DFT results

At the PBEsol level, neutral Va_{Y} (site 1 of 3) in Y5HfN6 (C2/m) (36-atom supercell, referenced to the pure elements) shows an E_f of 5.42 eV.

According to PBEsol, the Pt2CuIn4 (11-20) surface (R-3m) (thickness t = 10.7 Å) has a work function Φ of 4.38 eV.

According to r2SCAN+SOC, Ba2SrMg (P4mm) (remark: doubtful: it includes the strain energy of another functional's geometry) has an E_form of -0.01 eV/atom.

According to HSEsol+SOC, the NbCuSn (010) surface (Pnma) (thickness t = 5.8 Å) has an electronic density of states near the Fermi level (within about 0.2 eV) of 0.372 states/eV per atom.

According to MACE-MPA-0 (machine-learned potential), ordered Hf0.5Ti0.5VN2 (R3m) has a shear modulus (VRH average) of 119.4 GPa, a Young's modulus (Voigt–Reuss–Hill average) of 308.6 GPa, a single-crystal elastic constant C11 of 381.9 GPa, a single-crystal elastic constant C12 of 152.6 GPa, a single-crystal elastic constant C13 of 189.8 GPa and a single-crystal elastic constant C33 of 402.0 GPa.

According to PBEsol, the RuCo4Ni3 (110) surface (Pmm2) (thickness t = 4.1 Å) has a net magnetization of 1.08 μB per atom.

According to LDA, Pb_{In} in Cu6InO8 (Fm-3m) (substituted fraction x = 1/4) (remark: doubtful: it includes the strain energy of another functional's geometry) has a substitution energy E_sub of 1.50 eV.

At the r2SCAN+rVV10 level, the BaO6Br2 (010) surface (C2/c) (thickness t = 8.1 Å) shows an ionization potential of 7.74 eV.